{"compound": "tetragonal magnesium cadmium zinc selenide Mg2CdZnSe4", "space_group": "I-42m", "method": "revM06", "cell volume per atom [A^3/atom]": 26}
{"compound": "orthorhombic barium calcium arsenide Ba2CaAs2", "space_group": "Cmc21", "method": "HSE06", "calculated electronic band gap [eV]": 1.6}
{"compound": "tetragonal Mg2CaBN3", "space_group": "I4/mmm", "method": "PBEsol", "cell volume per atom [A^3/atom]": 12}
{"compound": "tetragonal intermetallic TiW2Al5", "space_group": "P4/mmm", "system": "[110] axis strained uniaxially by +1%", "method": "PBEsol+DMFT", "largest local d moment surviving at long times in the paramagnet [Bohr magnetons]": 0.158, "maximum equal-time d-shell moment [Bohr magnetons]": 1.579, "quasiparticle mass enhancement factor m*/mb": 1.057}